the polar Pca2₁ phase of ZrO2 with 6.25 cat.% Ge (in-plane cell vectors of the polar phase's (001) plane scaled by +1% biaxial strain, own orientation of lowest energy, one special quasi-random Zr30Ge2O64 cell) was studied in r²SCAN+rVV10, where its effective coordination number of Ge equals 5.5, its mean bond length of Ge equals 1.916 Å, its effective coordination number of Zr equals 6.4, its mean bond length of Zr equals 2.136 Å, its effective coordination number of O equals 3.2 and its mean bond length of O equals 2.116 Å.
tetragonal (P42/nmc) Hf0.5Zr0.5O2 doped with 6.25 at.% Ge (cation basis) (in-plane cell vectors of the polar phase's (111) plane scaled by +1% biaxial strain, own orientation of lowest energy, one special quasi-random Hf15Zr15Ge2O64 cell) was studied in r²SCAN+rVV10 (remark: the tetragonal cell is distorted, and is tetragonal only on average), where its effective coordination number of Ge equals 4.0, its mean bond length of Ge equals 1.793 Å, its effective coordination number of Hf equals 6.2, its mean bond length of Hf equals 2.115 Å, its effective coordination number of Zr equals 6.6 and its mean bond length of Zr equals 2.144 Å.
Within r²SCAN+rVV10, Ge-doped t-ZrO2 (P42/nmc) with 3.12% cation substitution and 1.56% of O sites vacant, the vacancies left uncompensated (no applied stress, one SQS realization with cell contents Zr31GeO63) is found to have an effective coordination number of Ge of 3.1, a mean bond length of Ge of 1.938 Å, an effective coordination number of Zr of 6.6, a mean bond length of Zr of 2.148 Å, an effective coordination number of O of 3.3 and a mean bond length of O of 2.145 Å.
Within r²SCAN+rVV10, tetragonal (P42/nmc) ZrO2 with Ge on 18.8% of the cation sites (stress-free, one quasi-random Zr26Ge6O64 cell) is found to have an effective coordination number of Ge of 4.5, a mean bond length of Ge of 1.836 Å, an effective coordination number of Zr of 6.4, a mean bond length of Zr of 2.133 Å, an effective coordination number of O of 2.7 and a mean bond length of O of 2.042 Å.